{"formula": "bilayer with SnSe2 below and ZrSSe above, AbC CaB stacking, ZrSSe layered Se-Zr-S from the bottom", "case": "site order bottom to top, uppercase = anion, coherently strained layers", "xc": "rev-vdW-DF2", "remark": "not checked against measurements", "change in electrostatic potential from the bottom vacuum to the top vacuum [mV]": -60.3}